Calculated properties

Task: estimate the ωB97X-D3(BJ) result for the gas-phase abstraction Ti(CH3CH(CH3)O)4 + H → Ti(CH3CH(CH3)O)3(CH3C(CH3)O) + H2.
Answer: S(TS) − S(separated reactants) at 298 K and 1 bar on the doublet spin surface -93.8 J/(mol K) and ZPVE term in the enthalpy barrier for the doublet channel with respect to infinitely separated reactants -6.7 kJ/mol

Q: What does ωB97X-D3(BJ) give for the reaction of In(CH₃)₂Cl with HCl to form In(CH₃)Cl₂ and CH₄ in the gas phase?
A: The S(TS) − S(separated reactants) at 298 K and 1 bar on the singlet spin surface is -136.2 J/(mol K) and the ZPE contribution to ΔH‡ relative to the separated reactants on the singlet surface is -0.6 kJ/mol.

Q: What does ωB97X-D3(BJ) give for the homogeneous gas reaction SiH(CH₃)₃ + SiHCl → CH₃SiH(CH₃)SiHClCH₃ (bond insertion)?
A: The S(TS) − S(separated reactants) at 298 K and 1 bar on the singlet spin surface is -174.0 J/(mol K) and the ZPE contribution to ΔH‡ relative to the separated reactants on the singlet surface is 7.8 kJ/mol.

Task: estimate the ωB97X-D3(BJ) result for the gas-phase protolysis Mo((CH3)3CN)2(N(CH3)2)2 + CH3CH(CH3)OH → Mo(CH3CH(CH3)O)((CH3)3CN)2(N(CH3)2) + HN(CH3)2.
Answer: S(TS) − S(separated reactants) at 298 K and 1 bar on the singlet spin surface -228.8 J/(mol K) and ZPE contribution to ΔH‡ relative to the separated reactants on the singlet surface 0.8 kJ/mol